## tetragonal SnSe in I4/mmm, Bi$_\text{Se}$, site fraction 1/18
mBEEF results
remark: doubtful: it includes the strain energy of another functional's geometry
substitution energy: 1.54 eV

## tetragonal Hf1 Nb1 O4 in P-42_1m, tetragonal, F incorporated on the O sublattice (next to 2 Hf and 1 Nb), site fraction 1/16
SOGGA results
remark: doubtful: it includes the strain energy of another functional's geometry
substitution energy: 0.72 eV